| compound | space group | case | method | remark | result | measured |
|---|---|---|---|---|---|---|
| Fe2Co3Ni3 | P-4m2 | -2.4% biaxial strain in the (001) plane | PBE | - | N(E) within ~0.2 eV of E_F 0.814 states/eV per atom; electron spin polarization in an energy window around E_F -61.70 %; highest spin magnetic moment among all atomic sites 2.726 μ_B; strain energy 10.46 meV/atom; average in-plane normal stress (+ tensile, − compressive) -6.537 GPa | - |
| orthorhombic TiTaWMo | Cmm2, orthorhombic | +1.6% biaxial strain in the (010) plane | PBE | - | N(E) within ~0.2 eV of E_F 1.139 states/eV per atom; strain energy 6.485 meV/atom; average in-plane normal stress (+ tensile, − compressive) 4.044 GPa | - |
| hexagonal IrCu | P-6m2, hexagonal | - | SevenNet-0 (machine-learned potential) | - | stiffness matrix element C44 56.28 GPa; ν (Hill average) 0.380; longitudinal wave velocity of the polycrystalline aggregate 4.752 km/s; speed of sound (shear waves, polycrystal) 2.090 km/s; θ_D from the mean sound velocity 294.5 K | - |
| hexagonal BiVSe4 | P-6m2, hexagonal | - | PBE+D3(BJ) | - | unit cell dimension a 3.515 Å; lattice parameter c 12.93 Å; mass density 6.913 g cm⁻³; average nearest-neighbor distance 2.710 Å | - |
| InGaAl2As2Sb2 | C2 | - | PW91 | doubtful: it includes the strain energy of another functional's geometry | formation enthalpy -0.26 eV per atom | - |
| InSe | I4/mcm | - | PBE | without LO-TO splitting | top zone-centre optical mode 220 1/cm | InSe (γ (3R), R3m): highest zone-centre phonon = 225 cm⁻¹ (single crystal, A1 nonpolar mode, Raman scattering) |
| cubic TiGe | F-43m, cubic | - | PBEsol | - | mass density 4.185 g cm⁻³; average nearest-neighbor distance 2.495 Å; unit cell dimension a 5.762 Å; average distance from the Ti site to its 4 nearest neighbors 2.495 Å | TiGe (orthorhombic, Pmm2): density = 5.86 g/cm³ |
| monoclinic ordered Si0.5Ge2.5N4 | Pm, monoclinic | -3% biaxial strain in the (001) plane | LAK | doubtful | harmonic average of the effective mass of holes over crystal directions 3.089 mₑ | - |